DFT results

Co(0001) slab carrying a complete H adlayer in the fcc hollows, Mo(CO)6 adsorbed, 0.84 nm² periodic slab model
functional: r2SCAN+rVV10
shortest distance from the molecule's O to the surface's Co: 3.47 Å
net Bader charge of the adsorbed molecule: -0.04 e